DFT results

beta-trisilicon tetranitride, P substituting for N, charge state 0, C1 symmetry, close to Cs / PBEsol at r2SCAN's lattice / average distance between the defect P atom and 3 neighboring Si atoms 2.112 Å